First-principles data

sapphire (alumina), point defect Br_O, net spin 1 μB at charge +4 and 2 μB at charge +3, in a metastable form at charge +3; DD-r²SCAN (remark: it has rearranged away from the named sites; one charge is never the lowest (negative U); the spin is unsure; an unsure charge correction; such values missed their lab check); spectral width of the emission at T = 0 K (e⁻ capture, initial q = +4) 0.80 eV
Si (silicon) in Fd-3m, interstitial copper at an intrinsic stacking fault on the (111) plane, charge +1, relative to its lowest site in the bulk; PBEsol on rescaled r²SCAN geometries (VASP) (remark: not checked against measurements); site energy at 0.0 Å from the fault center with 6 Si neighbors 0.009 eV
gaseous SiH2(NCMe), name: (acetonitrile)dihydridosilicon; PBE0-D3(BJ)//ωB97X-D3(BJ) (remark: not checked against measurements); vertical ionization energy 7.22 eV; adiabatic ionization potential 6.64 eV; EA_ad (anion is a loosely bound fragment complex) 0.66 eV; vertical detachment energy of the anion (weakly bound fragments) 1.72 eV
defective monoclinic Hf0.5Zr0.5O2 (P21/c) containing non-charge-compensated O vacancies, 3.12% of O sites, stress-free, one quasi-random Hf16Zr16O62 cell; HSE (remark: not checked against measurements); orientationally averaged static dielectric constant, clamped cell 18.3; direction-averaged optical permittivity 4.74; smallest principal component of the clamped static dielectric tensor 15.3; middle principal static relative permittivity at fixed strain 18.7; maximum principal value of the clamped static dielectric tensor (constant strain) 20.7
Ir in Fm-3m, cleavage on the (211) plane, cut between atomic planes 0.78 Å apart; PBEsol on rescaled r²SCAN geometries (remark: not checked against measurements); relaxed work of separation W_sep in the 1×1 surface cell (both surfaces combined) 6.37 J m⁻²; unrelaxed cleavage energy (total for both faces) 6.70 J m⁻²; σ_max of the rigid traction–separation curve (estimated at the r²SCAN peak position) 43.4 GPa
W (110), bare, reaction AlEt3 → AlEt2* + Et* (AlEt3 = triethylaluminium) at a full inhibitor layer of (dimethylamino)trimethylsilane (bound by SiMe3(NMe2) → SiC5H14N* + ½ H2; 2.0 per nm²), less one molecule per cell,, 1.48 nm² cell, gas at 10 Pa; transition-state theory on r²SCAN+rVV10 (remark: not checked against measurements; the product can fall back, so it assumes a further step that takes 1 s; with estimated vibrations); base-10 logarithm of the per-site net rate in s⁻¹ at 150 °C, assuming no competing reactions 0.1; base-10 logarithm of the per-site net rate in s⁻¹ at 250 °C, assuming no competing reactions 0.2; base-10 logarithm of the per-site net rate in s⁻¹ at 350 °C, assuming no competing reactions 0.3
amorphous phase of Si2N2O, reaction Si-O + HBr → Si-Br + H-O of one molecule with one Si-O bond, at one 1.63 Å bond picked as typical, with the attacked Si bonded to 2 O and 2 N, and the leaving O to 2 Si at an angle of 135° to the bond; PBE0-D3(BJ) on r²SCAN+rVV10 geometries (remark: a learned potential made the glass; the highest of 2 saddles); theoretical Eg(Γ) at the transition state 5.12 eV
gaseous SnMe2Br2, name: dibromodimethyltin; ωB97X-D3(BJ); Sn–C distance (center to ligand) 2.114 Å; Sn–Br distance (center to ligand) 2.463 Å; Br-Sn-Br bond angle 106 degrees; smallest Br–Sn–C valence angle 107 degrees; largest ∠Br–Sn–C 108 degrees; C-Sn-C bond angle 120 degrees
the gas-phase reaction HfCl4 + Si(NH2)(OSiH3)3 → Hf(NH2)Cl3 + SiCl(OSiH3)3, second reactant: a molecular model of an amino group on oxide; surface modeled: silicon oxynitride; PW6B95-D3(BJ)//ωB97X-D3(BJ) (remark: not checked against measurements; the pair has a much lower bound form, so the molecule may stay on the site instead); enthalpy change from reactants to products at 298 K 47.8 kJ/mol
hydroxylated m-ZrO2(-111) slab carrying 4.5 bridging OH per nm², reaction O-[C4H12NSi]* + MoO2Cl2 → O-MoOCl2(O[C4H12NSi])* at a full inhibitor layer of bis(dimethylamino)dimethylsilane (bound by SiMe2(NMe2)2 + H* → SiC4H12N* + C2H7N; 2.3 per nm²), less one molecule per cell,, 1.33 nm² cell, gas at 10 Pa; transition-state theory on optB88-vdW//r²SCAN+rVV10 (remark: not checked against measurements; with estimated vibrations); log10 k_fwd (k_fwd in s⁻¹, adsorbed reactant) at 400 °C -10.2
low-density a-InGaZnO4 (ρ = 5.24 g/cm³), O atom (bonded to 1 In, 1 Ga and 2 Zn at 1.87 to 2.09 Å), defect-free, quenched sample 6; r²SCAN (remark: such values missed their lab check; a learned potential made the glass); ¹⁷O NMR quadrupolar coupling parameter C_Q 3.24 MHz; EFG asymmetry parameter η 0.18
unpassivated, adsorbate-free Ge(001) surface, 2×1, reaction GeH4(g) → GeH3* + H* (dissociative adsorption; GeH3 goes to the Sn atom and H to the Ge atom) at neighbouring atoms of two dimers in one row (bare Ge and bare Sn), 2.56 nm² cell; RPBE//r²SCAN+rVV10 (remark: r2SCAN+rVV10 missed its lab check on barriers); activation energy with respect to the adsorbed reactant 0.58 eV; ETS − E(separated reactants) 0.78 eV; Ea,rev 1.28 eV; overall activation energy, largest rise from any state to a later one 0.78 eV
beta-lanthanum, r2SCAN structure; LAK + Boltzmann transport with a constant mean free path (remark: not checked against measurements; the structure isn't fully relaxed; the lattice has imaginary phonons at 295 K in one or more functionals); orbital MR (B ⊥ I, Bλ = 100 T nm, three-axis average) 1.1 %; orbital MR (B ⊥ I, Bλ = 1000 T nm, three-axis average) 33 %; longitudinal orbital magnetoresistance Δρ/ρ at Bℓ = 100 T nm, averaged over three axes 0.77 %; longitudinal orbital magnetoresistance Δρ/ρ at Bℓ = 1000 T nm, averaged over three axes 19 %
amorphous In-Ga-Zn-O (In:Ga:Zn = 1:3:2), O atom (bonded to 1 Ga and 3 Zn at 1.81 to 2.04 Å), defect-free, quenched sample 4; LAK on r²SCAN geometries (remark: such values missed their lab check; a learned potential made the glass; the sign means little, as η is near 1); ¹⁷O NMR quadrupolar coupling parameter C_Q 2.62 MHz
dissociative attachment of a free electron to ZrCl2I (gas phase, products ZrCl2⁻ and I); B2GP-PLYP-D3(BJ)//ωB97X-D3(BJ) (remark: not checked against measurements; includes a large, rough spin-orbit shift); thermodynamic energy threshold E_thr at 0 K 2.43 eV
reaction cyclo[CH2CH2CH2CH2CH2CH]* → cyclo[CH2CH2CH2CH2CHCH]* + H* on Mo/N-terminated β-Mo2N(001); RPBE//rev-vdW-DF2; intrinsic activation energy of the surface step, from the adsorbed reactant 0.53 eV
clean InAs(110), reaction Ga(CH3)3(g) → Ga(CH3)2* + CH3* (dissociative adsorption; Ga(CH3)2 goes to the As atom and CH3 to the In atom) at two bonded surface atoms (bare In and bare As), 1.57 nm² cell; HSE06-D3(BJ)//r²SCAN+rVV10 (remark: not checked against measurements); adsorption energy before reaction, E(adsorbed) − E(separated) -1.19 eV; product energy referenced to the separated reactants -1.36 eV
3C-silicon carbide, point defect Cd_C, charge +4, no free-carrier scattering, 1e20 defects/cm³; PBEsol (partly with r²SCAN force constants) + T-matrix and Boltzmann transport (remark: the same calculation in r2SCAN missed its lab check on dopants that give free carriers; the defect's scattering is probably a little low; from a small supercell, whose images affect the defect strongly); κph at T = 200 K 183 W m-1 K-1; κph at T = 400 K 126 W m-1 K-1; κph at T = 600 K 95.4 W m-1 K-1
reactant complex of the gas-phase reaction Al(CH3CH(CH3)O)(CH3)2 + Si(OH)(NH2)3 → Al(OSi(NH2)3)(CH3)2 + CH3CH(CH3)OH, singlet; second reactant: a molecular model of a silanol on nitride; surface modeled: silicon nitride; r²SCAN-D4//ωB97X-D3(BJ) (remark: not checked against measurements); H − H(separated reactants) at 298 K -135.9 kJ/mol
dissociative attachment of a free electron to IrF2Cl (gas phase, products IrFCl⁻ and F); PBE0-D3(BJ)//ωB97X-D3(BJ) (remark: not checked against measurements); thermodynamic energy threshold E_thr at 0 K 0.60 eV
InGaZnO4 in the R3m structure with 25% Ge occupancy of the Zn positions (dopant density 3.1×10²¹ cm⁻³), crystal with Ga and Zn in separate layers, periodic array of neutral dopants, at the undoped r2SCAN lattice, no spin-orbit coupling; TASK on r²SCAN geometries (remark: the same calculation in HSE06 missed its lab check); Burstein–Moss shift of the undoped host at the same electron concentration in the rigid-band approximation 2.625 eV; rigid-band electron optical effective mass of the undoped host at equal carrier density 0.783 m₀; unscreened plasma energy Ep for an equal density of conduction electrons in the frozen band structure of the undoped crystal 3.29 eV
dissociative attachment of a free electron to WO2I2 (gas phase, products WOI2⁻ and O); B2GP-PLYP-D3(BJ)//ωB97X-D3(BJ) (remark: not checked against measurements); thermodynamic energy threshold E_thr at 0 K 5.24 eV
a-TiO2 slab with 4.1 surface OH per nm², reaction TiCl4 → TiCl3* + Cl*, 1.46 nm² cell; r²SCAN+rVV10 (remark: one patch of a glass that a learned potential made); net Bader charge of the reacting O atom at the TS -1.21 e; net Bader charge of the reacting Cl atom at the TS -0.58 e
gaseous MoCpBr, name: bromo(cyclopentadienyl)molybdenum; r²SCAN-D4//ωB97X-D3(BJ) (remark: the singlet is spin-contaminated, so the true gap is probably about twice this); Eel(S = 0) − Eel(S = 1) 0.26 eV
substitutional Al on Ru sites at the Σ3 (112)[1-10] STGB in CsCl-structured RuAl, 4.59 solute atoms per nm²; PBEsol + Landauer transport (remark: the same calculation in r2SCAN missed its lab check on pure metals' clean boundaries; the solute changed the boundary's structure; may not be converged); solute-induced increase in specific grain boundary resistance 1.3 fΩ m²; resistance–area product (RA) 1.92 fΩ m²; mean electron reflection probability 72.4 %; conductance per area from the Landauer formula 0.3773 ×10¹⁵ S/m²
the gas-phase dissociative electron attachment e⁻ + Nb(NH2)2 → Nb(NH2) + NH2⁻; r²SCAN-D4//ωB97X-D3(BJ) (remark: not checked against measurements); thermodynamic energy threshold E_thr at 0 K 3.28 eV
neutral N atom interacting with a neutral Cs atom in vacuum, lowest electronic state found, the interaction energy over the bare nuclei's repulsion; scalar-relativistic r²SCAN (remark: not checked against measurements); screening function of the repulsive pair potential at 1.1 Å 0.00832; screening function of the repulsive pair potential at 1.2 Å 0.00542; screening function of the repulsive pair potential at 1.3 Å 0.00344; screening function of the repulsive pair potential at 1.4 Å 0.00213; screening function of the repulsive pair potential at 1.5 Å 0.00127; screening function of the repulsive pair potential at 1.6 Å 0.000731
low-cristobalite SiO2(101) (single-silanol coverage: 4.9 nm⁻²), band of the O-H stretch of hydrogen-bonded OH bonded to Si (one mode per cell) at the reacting site after the step Hf-O-H* + ZrCl4 → Hf-O-ZrCl3* + HCl (earlier: HfCl4 binds at O-H and loses Cl as HCl, then H2O replaces the grafted group's Cl with OH, releasing HCl (three times)), 1.6 nm² cell; r²SCAN+rVV10 (remark: such values missed their lab check in r2SCAN+rVV10; the product may have lower forms); vibrational frequency in the harmonic approximation 3539 cm^-1; harmonic wavenumber ν̃ of the deuterated analogue (D instead of H) 2581 cm^-1
Al2O3 on Al0.25Ga0.75N(0001), O atom (bonded to 3 Al at 1.76 to 1.86 Å; 3.2 Å from the defect's centre; 5.2 Å into the amorphous Al2O3 from the interface at the Ga face (0001) of Al0.25Ga0.75N) at an O vacancy (charge +2; 3.9 Å into the amorphous Al2O3 from the interface at the N face (000-1) of Al0.25Ga0.75N) in a stack; HSE06 ΔSCF (remark: atoms' shifts narrowly missed their lab check; one small model of the interface; the glass has partly ordered; includes a wider rearrangement of the stack; atoms move off their sites); O 1s BE shift vs. the same atom without the defect 2.54 eV
one Au atom on free-standing pristine monolayer WSe2 in the 1H phase, under 4% biaxial tension; rev-vdW-DF2 on r²SCAN+rVV10 geometries (remark: the same calculation in r2SCAN+rVV10 missed its lab check); E_bind at the most favourable binding site, free-atom reference, positive when bound 0.88 eV; transition-state energy relative to the isolated atom, for passage through the sheet 1.39 eV
wurtzite GaN with 8.33% Zn and 8.33% Zr on the cation sublattice, (0001) film at 0% biaxial strain, one quasi-random Ga40Zn4Zr4N48 cell; r²SCAN+rVV10 (remark: this method missed its lab check); in-plane optical dielectric constant (perpendicular to c) 5.75; ε∞ parallel to c 5.97
antipolar orthorhombic (Pbca) Hf0.5Zr0.5O2 with Al on 6.25% of the cation sites and compensating vacancies on 1.56% of the O sites, clamped to the polar phase's (111) plane at +2% biaxial strain, in its own lowest orientation, one quasi-random Hf15Zr15Al2O63 cell; r²SCAN+rVV10 (remark: not checked against measurements); energy difference from the polar Pca2_1 film, E − E_film(Pca2_1) 6.9 meV per formula unit